DFT results

With BEEF-vdW, we obtain for V_Ca× in Ni₃PdCa₂As₄ in P4̄m2 (simulation box of 30 atoms) a DOS near EF (about ±0.4 eV) of 0.600 states/eV per atom.
With r2SCAN+SOC, we obtain for In substituting for Mg in MgPtAgGa in F-43m (1 in 8) a DOS near EF (about ±0.4 eV) of 0.306 states/eV per atom.
With PBEsol, we obtain for Ga_Ge in Hf₂GeSb in P6₃/mmc (1 out of 8) a DOS near EF (about ±0.4 eV) of 0.481 states/eV per atom.
With N12, we obtain for B_S in AgCo₂S₄ in I4₁/amd (1 out of 16) a DOS near EF (about ±0.4 eV) of 0.453 states/eV per atom.
Calculations on V_Sc× in FeScGe in P4/nmm (simulation box of 24 atoms) with HSE06 yield a DOS near EF (about ±0.4 eV) of 0.291 states/eV per atom, an electron spin polarization in an energy window around EF of -39.71 %, a total spin magnetic moment of the cell of 23.32 Bohr magnetons and a maximum site-projected spin moment of 3.187 Bohr magnetons.
With r2SCAN, we obtain for Ru substituting for Ge in Ti5Ge3 in P63/mcm (1 in 12) a DOS near EF (about ±0.4 eV) of 0.767 states/eV per atom.
With r2SCAN+SOC, we obtain for body-centered cubic Na (remark: doubtful: the k-mesh, or the interpolation on it, may be too coarse) a DOS near EF (about ±0.4 eV) of 0.516 states/eV per atom.
With PBEsol, we obtain for Ni₂Co₃Ru₃ in Pmm2 a DOS near EF (about ±0.4 eV) of 1.270 states/eV per atom, an electron spin polarization in an energy window around EF of -10.39 % and a maximum site-projected spin moment of 1.456 Bohr magnetons.